Task: estimate the PET-OMat-S (machine-learned potential) result for AgCu5Sb2 (space group Amm2) (under biaxial strain of +1% in the (001) plane).
Answer: energy relative to the unstrained structure 0.527 meV per atom and average in-plane stress (tensile positive) 0.590 GPa

Q: What does DFT-PBEsol give for Rb6AuCuO2 (space group P-6m2) (+3.6% biaxial strain in the (0001) plane, other dimensions held)?
A: The energy relative to the unstrained structure is 4.468 meV per atom and the average in-plane stress (tensile positive) is 0.593 GPa.

Task: estimate the SevenNet-l3i5 (machine-learned potential) result for LiGaVS4 (space group Imma) (under biaxial strain of +3% in the (100) plane).
Answer: energy relative to the unstrained structure 10.78 meV per atom and average in-plane stress (tensile positive) 3.005 GPa

Q: What does PBE+D3(BJ) give for ordered WSe0.25S1.75 (space group R3m) (+1% (0001) biaxial strain, out-of-plane dimension fixed)?
A: The energy relative to the unstrained structure is 3.224 meV per atom and the average in-plane stress (tensile positive) is 2.858 GPa.

Task: estimate the PET-OMat-S (machine-learned potential) result for Na2MnNiO4 (space group I-4m2) (under biaxial strain of -1.6% in the (100) plane).
Answer: energy relative to the unstrained structure 3.597 meV per atom and average in-plane stress (tensile positive) -3.575 GPa

Task: estimate the PET-OMat-S (machine-learned potential) result for HfTaN2 (space group Amm2) (+2% [001] uniaxial strain).
Answer: energy relative to the unstrained structure 5.947 meV per atom and uniaxial stress σ (positive in tension) 8.514 GPa

Task: estimate the rigid-ion Morse (force field) result for high-temperature clinoenstatite (magnesium metasilicate) (+1% [001] uniaxial strain).
Answer: energy relative to the unstrained structure 0.634 meV per atom and uniaxial stress σ (positive in tension) 1.861 GPa

Q: What does DFT-PBE give for Cd2Hg3Se2Te3 (space group Imm2) (under biaxial strain of -3% in the (001) plane)?
A: The energy relative to the unstrained structure is 7.762 meV per atom and the average in-plane stress (tensile positive) is -1.212 GPa.

Task: estimate the PET-MAD-S 1.6 (machine-learned potential) result for HgZn2Sn3P6 (space group P-4m2) (under biaxial strain of -2% in the (110) plane).
Answer: energy relative to the unstrained structure 5.891 meV per atom and average in-plane stress (tensile positive) -1.990 GPa

Q: What does DFT (LDA) give for ScInN2 (space group C2/m) (+0.75% shear strain between [001] and [010])?
A: The energy relative to the unstrained structure is 0.243 meV per atom and the shear stress τ is 0.890 GPa.

Task: estimate the DFT-PBEsol result for ordered Hf0.5Zr0.5O2 (space group P21) (under biaxial strain of +3.6% in the (010) plane).
Answer: energy relative to the unstrained structure 25.43 meV per atom and average in-plane stress (tensile positive) 10.51 GPa

Task: estimate the PW91 result for Ca3SbN (space group Pm-3m) (-2% uniaxial strain along [110]).
Answer: energy relative to the unstrained structure 3.612 meV per atom and uniaxial stress σ (positive in tension) -2.461 GPa

Q: What does PET-OMat-S (machine-learned potential) give for AlGaO3 (space group R-3) (+3% biaxial strain in the (0001) plane, other dimensions held)?
A: The energy relative to the unstrained structure is 27.14 meV per atom and the average in-plane stress (tensile positive) is 14.39 GPa.

Task: estimate the Tersoff (force field) result for zinc blende Si0.5Ge0.5 (space group F-43m) (+1.6% (110) biaxial strain, out-of-plane dimension fixed).
Answer: energy relative to the unstrained structure 7.014 meV per atom and average in-plane stress (tensile positive) 3.187 GPa

Q: What does PET-OMat-S (machine-learned potential) give for MgSc4CdAl2 (space group R-3m) (-3% biaxial strain in the (10-10) plane, other dimensions held)?
A: The energy relative to the unstrained structure is 21.85 meV per atom and the average in-plane stress (tensile positive) is -6.004 GPa.

Q: What does DFT-PBEsol give for Pt4Pd3NiSi8 (space group Pm) (+3% biaxial strain in the (001) plane, other dimensions held) (remark: doubtful)?
A: The energy relative to the unstrained structure is 30.66 meV per atom.

Task: estimate the DFT-PBE result for ordered Hf0.4Zr0.6O2 (space group I4/mmm) (+3% (001) biaxial strain, out-of-plane dimension fixed) (remark: doubtful).
Answer: energy relative to the unstrained structure 35.74 meV per atom

Q: What does PET-MAD-S 1.6 (machine-learned potential) give for TiTa2Nb2Ru5 (space group P4/mmm) (+3% (001) biaxial strain, out-of-plane dimension fixed)?
A: The energy relative to the unstrained structure is 32.47 meV per atom and the average in-plane stress (tensile positive) is 10.72 GPa.

Q: What does MACE-MPA-0 (machine-learned potential) give for Cu2H2OS (space group Pm) (+1.6% biaxial strain in the (001) plane)?
A: The energy relative to the unstrained structure is 0.952 meV per atom and the average in-plane stress (tensile positive) is 0.718 GPa.

Q: What does PET-MAD-S 1.6 (machine-learned potential) give for a sheet of Sb2Se2Te (+0.75% uniaxial strain in its plane, at right angles to a shortest lattice vector)?
A: The energy relative to the unstrained structure is 0.306 meV per atom and the uniaxial membrane stress (negative in compression) is 0.415 N/m.

Q: What does MACE-MPA-0 (machine-learned potential) give for ScZr3Si4 (space group Imm2) (under biaxial strain of +1% in the (001) plane)?
A: The energy relative to the unstrained structure is 3.577 meV per atom and the average in-plane stress (tensile positive) is 3.159 GPa.

Task: estimate the rigid-ion Morse (force field) result for ordered Mg0.125Zn0.875O (space group C2/m) (under biaxial strain of +0.5% in the (001) plane).
Answer: energy relative to the unstrained structure 0.519 meV per atom and average in-plane stress (tensile positive) 1.802 GPa

Q: What does MACE-MPA-0 (machine-learned potential) give for CoPtPd2Si4 (space group Pm) (+2% uniaxial strain along [010])?
A: The energy relative to the unstrained structure is 1.432 meV per atom and the uniaxial stress σ (positive in tension) is 1.630 GPa.

Q: What does MACE-MPA-0 (machine-learned potential) give for AuCu2Sn3 (space group Cm) (-0.75% biaxial strain in the (001) plane)?
A: The energy relative to the unstrained structure is 0.649 meV per atom and the average in-plane stress (tensile positive) is -0.668 GPa.

Task: estimate the PET-OMAD-S (machine-learned potential) result for PtGe3Se3Te (space group P4/mmm) (+1% [110] uniaxial strain).
Answer: energy relative to the unstrained structure 0.304 meV per atom and uniaxial stress σ (positive in tension) 0.459 GPa

Q: What does PET-OMat-S+D3(BJ) (machine-learned potential) give for InSbSeTe2 (space group R3m) (+0.75% uniaxial strain along [1-100])?
A: The energy relative to the unstrained structure is 0.196 meV per atom and the uniaxial stress σ (positive in tension) is 0.316 GPa.

Task: estimate the DFT (LDA) result for ZrSi2O6 (space group C222) (+1.2% biaxial strain in the (001) plane).
Answer: energy relative to the unstrained structure 1.299 meV per atom and average in-plane stress (tensile positive) 1.138 GPa

Q: What does PET-MAD-S 1.6 (machine-learned potential) give for Ti3Nb2N5 (space group R-3m) (-2.4% biaxial strain in the (10-10) plane)?
A: The energy relative to the unstrained structure is 14.54 meV per atom and the average in-plane stress (tensile positive) is -9.921 GPa.

Task: estimate the DFT-PBE result for KTaO3 (space group Pm-3m) (-4.5% uniaxial strain along [111]).
Answer: energy relative to the unstrained structure 21.98 meV per atom and uniaxial stress σ (positive in tension) -11.77 GPa

Q: What does PET-OMat-S (machine-learned potential) give for ordered Mo0.5W0.5O3 (space group P4/mmm) (under biaxial strain of +1% in the (001) plane)?
A: The energy relative to the unstrained structure is 4.961 meV per atom and the average in-plane stress (tensile positive) is 5.580 GPa.

Task: estimate the DFT-PBE result for ZnCdHfGeO6 (space group R3) (+1.5% biaxial strain in the (0001) plane).
Answer: energy relative to the unstrained structure 5.439 meV per atom and average in-plane stress (tensile positive) 5.178 GPa

Q: What does PET-OMat-S (machine-learned potential) give for Zn7Se2Te5 (space group R3m) (-1.6% biaxial strain in the (0001) plane)?
A: The energy relative to the unstrained structure is 4.476 meV per atom and the average in-plane stress (tensile positive) is -1.634 GPa.